Simulation summary

the reaction SiF3* → SiF2* + F* on Si-terminated tetragonal MoSi2(112)
functional: rev-vdW-DF2
F-Si bond length in the transition state (breaking bond): 2.03 Å
modulus of the imaginary harmonic frequency of the transition structure on a rigid slab: 62 cm-1
net Bader charge of the adsorbate at the transition state: -0.69 e
ΔZPE‡ (forward): -0.03 eV

L12 NbRu3
functional: r²SCAN + SOC
remark: not checked against measurements
ρ₀λ product (constant mean free path approximation): 4.92 ×10⁻¹⁶ Ω m²